Within HSE06, the Ni-Cu-Al compound Ni3CuAl2 in P3m1 is found to have a lowest zone-centre optic mode frequency (negative when imaginary) of 75.63 cm-1.
Within HSE06+D3(BJ), C12H12CrO6 in R3 (at 1.5 GPa) is found to have a lowest zone-centre optic mode frequency (negative when imaginary) of 83.79 cm-1.
ZrRuFeSi in F-43m was studied in SevenNet-0 (machine-learned potential), where its lowest zone-centre optic mode frequency (negative when imaginary) equals 81.63 cm-1.
Within SevenNet-l3i5 (machine-learned potential), MgSc2O4 in Cmce is found to have a lowest zone-centre optic mode frequency (negative when imaginary) of -175.2 cm-1.
Within PET-OMat-S (machine-learned potential), the Ru-Cu-Ga compound Ru5CuGa4 in P4/mmm is found to have a lowest zone-centre optic mode frequency (negative when imaginary) of 67.48 cm-1.
Pu2O2Te in P-3m1 was studied in MACE-MPA-0 (machine-learned potential), where its lowest zone-centre optic mode frequency (negative when imaginary) equals 72.68 cm-1.
triuranium silicide in I4/mmm (initial structure: Fmmm) was studied in r²SCAN, where its lowest zone-centre optic mode frequency (negative when imaginary) equals 27.20 cm-1.
Sc5NiAg4 in P4/mmm was studied in PET-OMat-S (machine-learned potential), where its lowest zone-centre optic mode frequency (negative when imaginary) equals 45.10 cm-1.
the Fe-Pt-Au compound FePt6Au in P4/mmm was studied in EAM (force field), where its lowest zone-centre optic mode frequency (negative when imaginary) equals 71.68 cm-1.
Within PBEsol, TiCuAl2 in P4/mmm is found to have a lowest zone-centre optic mode frequency (negative when imaginary) of 155.8 cm-1.
the Fe-Au-Pd-Ni compound Fe2AuPdNi4 in P4/mmm was studied in SevenNet-0 (machine-learned potential), where its lowest zone-centre optic mode frequency (negative when imaginary) equals 65.28 cm-1.
the Fe-Ir-Pd-Al compound Fe6IrPdAl8 in I4/mmm was studied in PET-OMat-S (machine-learned potential), where its lowest zone-centre optic mode frequency (negative when imaginary) equals -150.6 cm-1.
Within rVV10, C18H10Cl2N2O4 in P21/c (at a pressure of 6 GPa) is found to have a lowest zone-centre optic mode frequency (negative when imaginary) of 54.51 cm-1.
Within MACE-MPA-0 (machine-learned potential), SnIr3O8 (tin iridium oxide) in Immm is found to have a lowest zone-centre optic mode frequency (negative when imaginary) of 106.3 cm-1.
Within PET-OMat-S (machine-learned potential), the Pd-Hg compound Pd5Hg in C2/m is found to have a lowest zone-centre optic mode frequency (negative when imaginary) of 77.82 cm-1.
In experiments on unstrained SiO2 (amorphous), the electronic permittivity is 2.15 (high-frequency dielectric constant) and the refractive index is 1.46 (infrared). Within PBEsol, silica in P21/c ((100) biaxial strain, ε_∥ = -2.25%, ε_⊥ = 0) is found to have a lowest zone-centre optic mode frequency (negative when imaginary) of 20.35 cm-1, an average electronic part of the relative permittivity of 2.178 and an isotropically averaged refractive index n(λ → ∞) of 1.476.
Within PET-MAD-S 1.6+D3(BJ) (machine-learned potential), F8IO2Sb in P21/c (at a pressure of 4 GPa) is found to have a lowest zone-centre optic mode frequency (negative when imaginary) of 55.97 cm-1.
Within PBEsol, the Ni-Au-In compound Ni2AuIn4 in R-3m is found to have a lowest zone-centre optic mode frequency (negative when imaginary) of 74.45 cm-1.
NbV2Sb (niobium vanadium antimonide) in Ama2 was studied in HSE06, where its lowest zone-centre optic mode frequency (negative when imaginary) equals 109.0 cm-1.
Within PBEsol, the Cr-Mn-Fe compound CrMn2Fe in Fm-3m (remark: doubtful) is found to have a lowest zone-centre optic mode frequency (negative when imaginary) of 236.6 cm-1.
When unstrained CdSiO3 (orthorhombic) is measured, the refractive index is 1.739 (at 589 nm, single value listed). CdSiO3 in P21/c (-2% uniaxial strain along [010]) was studied in PBEsol, where its lowest zone-centre optic mode frequency (negative when imaginary) equals 39.21 cm-1, its average electronic part of the relative permittivity equals 3.414 and its isotropically averaged refractive index n(λ → ∞) equals 1.848.
Sc6Zn6SnPb2 in C2/m was studied in SevenNet-l3i5 (machine-learned potential), where its lowest zone-centre optic mode frequency (negative when imaginary) equals 26.90 cm-1.
ClH4Na2O4Sc in P4/nmm (at the lattice parameters of Na2H4AlO4Cl) was studied in PBEsol, where its lowest zone-centre optic mode frequency (negative when imaginary) equals 77.60 cm-1, its average electronic part of the relative permittivity equals 2.679, its isotropically averaged refractive index n(λ → ∞) equals 1.637 and its birefringence Δn (n_e − n_o) equals -0.032.
the Sc-Ru-Ga-Tl compound Sc2Ru4GaTl in P4/mmm was studied in PET-MAD-S 1.6 (machine-learned potential), where its lowest zone-centre optic mode frequency (negative when imaginary) equals 83.82 cm-1.
Within r²SCAN, C15 Co2Zr ((001) biaxial strain, ε_∥ = +1.5%, ε_⊥ = 0) is found to have a lowest zone-centre optic mode frequency (negative when imaginary) of 109.7 cm-1.
RbMgNaTe2 (rubidium magnesium sodium telluride) in I-4m2 was studied in PBEsol, where its lowest zone-centre optic mode frequency (negative when imaginary) equals 41.35 cm-1, its average electronic part of the relative permittivity equals 5.071 and its isotropically averaged refractive index n(λ → ∞) equals 2.252.
Within EAM (force field), the Ta-Mo-Co-Cu compound Ta3MoCo2Cu2 in P4mm (remark: doubtful: it relaxed to a cell whose proportions differ from the given one's by over 8%) is found to have a lowest zone-centre optic mode frequency (negative when imaginary) of 19.19 cm-1.
Within MACE-MPA-0 (machine-learned potential), LaAlHfO5 (lanthanum aluminum hafnium oxide) in C2/c is found to have a lowest zone-centre optic mode frequency (negative when imaginary) of 53.08 cm-1.
Ba2BiI (barium bismuth iodide) in R-3m was studied in PET-OMAD-S (machine-learned potential), where its lowest zone-centre optic mode frequency (negative when imaginary) equals 50.71 cm-1.
Hf2Cu2SnSiAs2 in P-4m2 was studied in HSE06, where its lowest zone-centre optic mode frequency (negative when imaginary) equals 69.40 cm-1.
Within MACE-MPA-0 (machine-learned potential), Fe2Pt3Ni2 in R3m is found to have a lowest zone-centre optic mode frequency (negative when imaginary) of 37.10 cm-1.
Within vdW-DF2, ZrCdAl2 in P4/mmm is found to have a lowest zone-centre optic mode frequency (negative when imaginary) of 104.1 cm-1.